Formula  Theory  Calculated E_LUMO − E_HOMO [eV]
half-Heusler SnAuY  r2SCAN  0.119